Calculated properties

Formula	Space group	System	Theory	Remark	Average volume per atom [Å³/atom]
Sr2TiMnO6	P4/mmm	+1.2% uniaxial strain along [110]	PET-OMat-S (machine-learned potential)	not the ground state	12.0